DFT results

We ran DFT-HSE06 on the (001) surface of La3WO7 (P21/m) (ending in half a plane of O over O, from the bulk band edges) and found that its ionization potential (IP) is 3.59 eV.
We ran r2SCAN+rVV10 on a (210)-oriented B3 magnesium telluride surface (outermost layer half a plane of Te, subsurface Mg, from the bulk band edges) and found that its ionization potential (IP) is 6.74 eV.
We ran r2SCAN+rVV10 on a (100)-oriented monoclinic C6H7BrN2O3Pb surface (P2_1/c, No. 14) (outermost layer Br, subsurface H, from the bulk band edges) and found that its ionization potential (IP) is 6.41 eV.
We ran DFT-HSE06 on a (101)-oriented tetragonal La10S19 surface (P4_2/n, No. 86) (outermost layer S (out of LaS), subsurface half a plane of S, La (out of LaS) and LaS, from the bulk band edges) and found that its ionization potential (IP) is 5.27 eV.